DFT results

an O vacancy near the interface of amorphous HfO2 on amorphous In3GaZn2O8, 6.3 Å into the amorphous In3GaZn2O8 from interface 2, total charge 0, reaction: the O vacancy + H2 → 2 H on its cations by DFT-r2SCAN (remark: one path at one site in one model; may include a change elsewhere in the stack; not checked against measurements) -> energy of the initial state relative to the neutral site alone and H2 in the gas 0.36 eV, energy of the transition state relative to the neutral site alone and H2 in the gas 1.03 eV, energy of the final state relative to the neutral site alone and H2 in the gas 0.01 eV
near-interfacial V_O in an amorphous HfO2/Al2O3 bilayer, both layers amorphous, 0.9 Å into the amorphous Al2O3 from interface 1, total charge 0, reaction: the O vacancy + H2 → 2 H on its cations by DFT-r2SCAN (remark: one path at one site in one model; not checked against measurements) -> energy of the initial state relative to the neutral site alone and H2 in the gas 0.69 eV, energy of the transition state relative to the neutral site alone and H2 in the gas 0.84 eV
regular Ga-O bonding site near the all-amorphous interface of HfO2 on InGa3Zn2O8, 2.2 Å into the amorphous InGa3Zn2O8 from interface 1, total charge 0, reaction: Ga-O + H2 → Ga-H + H-O by DFT-r2SCAN (remark: one path at one site in one model; the bonds that change differ from those named; not checked against measurements) -> energy of the initial state relative to the neutral site alone and H2 in the gas 0.35 eV, energy of the transition state relative to the neutral site alone and H2 in the gas 1.72 eV, energy of the final state relative to the neutral site alone and H2 in the gas 0.32 eV
near-interfacial V_O in an amorphous SiO2/InGaZnO4 bilayer, both layers amorphous, 0.1 Å into the amorphous SiO2 from interface 2, total charge 0, reaction: the O vacancy + H2 → 2 H on its cations by DFT-HSE06 (remark: one path at one site in one model; not checked against measurements) -> energy of the initial state relative to the neutral site alone and H2 in the gas 0.50 eV, energy of the transition state relative to the neutral site alone and H2 in the gas 1.85 eV, energy of the final state relative to the neutral site alone and H2 in the gas -0.38 eV
near-interfacial V_O in an amorphous Al2O3/In3GaZn2O8 bilayer, both layers amorphous, 1.4 Å into the amorphous Al2O3 from interface 2, total charge 0, reaction: the O vacancy + H2 → 2 H on its cations by HISS (remark: one path at one site in one model; the reactants have a lower arrangement; not checked against measurements) -> energy of the initial state relative to the neutral site alone and H2 in the gas 0.74 eV
near-interfacial V_O in an amorphous Al2O3/InGaZn4O7 bilayer, both layers amorphous, 0.2 Å into the amorphous Al2O3 from interface 1, total charge 0, reaction: the O vacancy + H2 → 2 H on its cations by HISS (remark: one path at one site in one model; not checked against measurements) -> energy of the initial state relative to the neutral site alone and H2 in the gas 0.85 eV, energy of the transition state relative to the neutral site alone and H2 in the gas 1.34 eV, energy of the final state relative to the neutral site alone and H2 in the gas -0.29 eV
an O vacancy near the interface of orthorhombic Hf0.5Zr0.5O2(100) on amorphous Al2O3, 0.0 Å into the amorphous Al2O3 from interface 1, total charge 0, reaction: among the atoms of the O vacancy + H2, a step that breaks Al-H and Al-H and forms Zr-H and Hf-H by RPBE (remark: one path at one site in one model; not checked against measurements) -> energy of the initial state relative to the neutral site alone and H2 in the gas -0.66 eV
regular Hf-O bond near the interface of amorphous HfO2 on monolayer WS2, 2.2 Å into the amorphous HfO2 from interface 1, total charge 0, reaction: Hf-O + H2 → Hf-H + H-O by RPBE (remark: one path at one site in one model; not checked against measurements) -> energy of the initial state relative to the neutral site alone and H2 in the gas 0.95 eV, energy of the transition state relative to the neutral site alone and H2 in the gas 1.47 eV, energy of the final state relative to the neutral site alone and H2 in the gas 1.38 eV
an O vacancy near the interface of nitrided SiO2 on the polar faces of 4H-SiC, 0.4 Å into the amorphous SiO2 from interface 1, the Si face, (0001), of 4H-SiC against nitrided SiO2, total charge 0, reaction: Si-Si + H2 → Si-H + H-Si by r2SCAN+rVV10 (remark: one path at one site in one model; may include a change elsewhere in the stack; not checked against measurements) -> energy of the initial state relative to the neutral site alone and H2 in the gas -0.07 eV, energy of the transition state relative to the neutral site alone and H2 in the gas 1.76 eV, energy of the final state relative to the neutral site alone and H2 in the gas -0.41 eV
regular Hf-O bonding site near the all-amorphous interface of HfO2 on InGaZnO4, 1.5 Å into the amorphous HfO2 from interface 2, total charge 0, reaction: Hf-O + H2 → Hf-H + H-O by DFT-HSE06 (remark: one path at one site in one model; an end point may not be fully relaxed; not checked against measurements) -> energy of the initial state relative to the neutral site alone and H2 in the gas 1.52 eV, energy of the transition state relative to the neutral site alone and H2 in the gas 2.23 eV, energy of the final state relative to the neutral site alone and H2 in the gas 1.84 eV
a regular Zn-O bond near the interface of amorphous HfO2 on amorphous InGaZn4O7, 0.2 Å into the amorphous HfO2 from interface 1, total charge 0, reaction: Zn-O + H2 → Zn-H + H-O by DFT-r2SCAN (remark: one path at one site in one model; an end point may not be fully relaxed; the reactants have a lower arrangement; not checked against measurements) -> energy of the initial state relative to the neutral site alone and H2 in the gas 1.94 eV
regular Si-O bond near the interface of nitrided SiO2 on Si(001), 0.9 Å into the amorphous SiO2 from interface 1, total charge 0, reaction: among the atoms of Si-O + H2, a step that breaks H-H and forms Si-H and O-H by DFT-HSE06 (remark: one path at one site in one model; not checked against measurements) -> energy of the initial state relative to the neutral site alone and H2 in the gas 0.04 eV, energy of the final state relative to the neutral site alone and H2 in the gas 2.33 eV